Calculated properties

α-cristobalite SiO2(101) with 4.9 single silanols per nm², reaction Ga-O-H* + ZnEt2 → Ga-O-ZnEt* + C2H6 (next cycle's ligand exchange; following O-H* + GaMe3 → O-GaMe2* + CH4 and then O-GaMe2* + H2O → O-GaMe(OH)* + CH4 and then O-GaMe(OH)* + H2O → O-Ga(OH)2* + CH4; the grafted Ga is bonded to one O and one OH of the surface), 1.63 nm² cell by transition-state theory on HSE06-D3(BJ)//r2SCAN+rVV10 (remark: r2SCAN+rVV10 missed its lab check on barriers; the starting surface has a lower form) => log10 of the rate constant of crossing the barrier in s⁻¹ (from the adsorbed state, 300 °C) 5.4, log10 of the rate constant of crossing the barrier in s⁻¹ (from the adsorbed state, 400 °C) 6.5
bare monoclinic HfO2(-111), one impact of a neutral 25 eV Br atom, incident along the normal, on a line that passes 0.80 Å from O 1.2 Å below the top and 1.59 Å from Hf 1.2 Å below the top, slab at 0 K, at the moment of the greatest force on the projectile by r2SCAN molecular dynamics (remark: one trajectory, not a mean) => force on the projectile 27.0 eV/Å, distance from the projectile to the nearest O atom 1.80 Å, depth of the projectile (below the host's highest atom, negative above it) 0.21 Å, kinetic energy of the projectile 9.06 eV